Calculated properties

Ga3NbZr4 [I4/mcm], tantalum dopant on a zirconium site (Ta_Zr), with 4.17% tantalum
functional: r2SCAN
cell parameter a: 10.75 angstrom
lattice parameter c: 5.295 angstrom
average distance from the impurity site to the 15 nearest atoms: 3.142 angstrom
change in average atomic volume: -0.610 %

Li2SnF6 [P42/mnm], (001) surface, 4.6 Å film
functional: r2SCAN
CBM depth below vacuum: 2.59 eV

Pt3Ni [R-3m], (11-20) surface, 8.2 Å film
functional: HSE03
magnetization M: 0.65 μB per atom

GaLaRh(100) slab [P4/nmm], thickness t = 10.7 Å
functional: WC
N(E) within ~0.2 eV of EF: 0.859 states/eV per atom

PtRhScY(110) slab [P4mm], thickness t = 9.4 Å
functional: r2SCAN+SOC
workfunction: 3.62 eV

MgNi2Al [Fm-3m]
functional: r2SCAN
N(E) within ~0.2 eV of EF: 0.564 states/eV per atom
mean carrier speed at the Fermi energy: 5.768 10⁵ m/s

NbSbTi2(110) slab [P4/mmm], thickness t = 7.3 Å
functional: PBEsol
surface energy γ: 1.56 J/m²

Ti5NiGa4 [P4/mmm], (110) surface, 3.9 Å film
functional: PBEsol
degree of spin polarisation around EF: -19.33 %
maximum spin magnetic moment on a single atom: 0.758 μ_B